Computed values

According to WC, the (110) surface of NiSbAs (Pmn21) (8.9 Å film) (remark: doubtful: it includes the strain energy of another functional's geometry) has a specific surface energy of 0.7 J/m2. According to DFT (PBEsol), tetragonal La2IrNi4Sb3 (P-4m2, no. 115) has a DOS within ~0.4 eV of EF of 0.896 states/eV per atom. According to r2SCAN meta-GGA, a neutral bromine monovacancy (VBr) (site 1 of 2) in monoclinic FrNbOBr4 (C2, no. 5) (35-atom cell, from the pure elements) has a defect formation energy of 2.3 eV. At the HSE03 level, the (100) tetragonal Gd2Au2Sn surface (P4/mbm, no. 127) (3.9 Å film) shows a calculated energy gap of 0.0 eV. According to DFT (PBEsol), monoclinic Ti4Co3IrRh4 (P2/c, no. 13) has a DOS within ~0.4 eV of EF of 0.857 states/eV per atom and a ΔH_mix relative to TiIrRh (P2/c) and TiCoRh (P2/c) of -5.927 meV/atom. At the HSE06 hybrid DFT level, the (001) orthorhombic Ni8Sn2Sb surface (Immm, no. 71) (5.5 Å film) (remark: doubtful) shows a work function φ of 4.6 eV. According to r2SCAN+SOC, a chlorine dopant on a boron site (ClB) in CuAl2-type Cr2B (1 in 8) has a DOS within ~0.4 eV of EF of 0.790 states/eV per atom. At the PBEsol+DMFT level, tetragonal TaNbW2 (P4mm, no. 99) shows a largest screened d-shell local moment in the paramagnetic phase of 0.041 Bohr magnetons, a max. d-shell μ_inst of 1.716 Bohr magnetons and a quasiparticle mass enhancement 1/Z of 1.026. According to MS0, K2SBrCl5 (I4mm) has a mean atomic volume of 27 Å^3/atom. According to DFT (PBEsol), a phosphorus dopant on an oxygen site (PO) (site 4 of 8) in monoclinic Hf3TiO8 (Pm, no. 6) (1 in 32) (remark: doubtful: two programs disagree under PBEsol) has a substitution energy E_sub of 7.0 eV. At the r2SCAN meta-GGA level, a neutral cobalt-on-germanium antisite (CoGe) in orthorhombic Ru3Co3Ge2Si4 (Amm2, no. 38) (36-atom cell) shows a maximum atomic displacement in the host lattice of 0.240 angstrom. At the r2SCAN meta-GGA level, the (001) tetragonal Y4Ga2N surface (I4/mmm, no. 139) (22.3 Å film) shows a DOS within ~0.2 eV of EF of 0.470 states/eV per atom. According to TM, the (0001) hexagonal RhZn2Ga surface (P63/mmc, no. 194) (4.0 Å film) (remark: doubtful) has a work function φ of 4.1 eV. According to MACE-MPA-0 (machine-learned potential), a neutral native oxygen interstitial (O_{i}) in trigonal BaCuO2 (P3121, no. 152) (36-atom cell, from the pure elements) has a defect formation energy of -1.2 eV. At the DFT-LDA level, a slab cut parallel to the (110) plane of CaPdBi (about 7 Å thick) shows a work function φ of 3.9 eV. At the MACE-MPA-0 (machine-learned potential) level, V4W5 (C2/m) shows a mean atomic volume of 15 Å^3/atom.